| formula | symmetry | system | theory | remark | RPBE adsorption energy difference E_ads(N) − E_ads(O) [eV] |
|---|---|---|---|---|---|
| monoclinic W14Os3Ir15 | Pm | - | RPBE | −0.01 eV on another face | -0.27 |
| A15 Mo3Pt | Pm-3n | slab: large | RPBE | - | -0.11 |